Calculated properties

orthorhombic Nd2Rh2Al in #71, (0 0 1) slab by RPBE -> E_ads(N) from RPBE -0.38 eV